Computed values

Crystal & Space group & Functional & Result \\
\hline
Sb$_{3}$Se$_{2}$ & R$\bar{3}$m & r2SCAN+rVV10 & Fermi-level density of states 0.58 per eV per atom \\
Ni$_{7}$V & Fm$\bar{3}$m & DFT (r2SCAN) & Im ε$_{inter}$ at ħω = 0.5 eV 104; Im ε$_{inter}$ at ħω = 0.75 eV 112; Im ε$_{inter}$ at ħω = 1 eV 75; Im ε$_{inter}$ at ħω = 1.25 eV 59; Im ε$_{inter}$ at ħω = 1.5 eV 52; Im ε$_{inter}$ at ħω = 2 eV 28 \\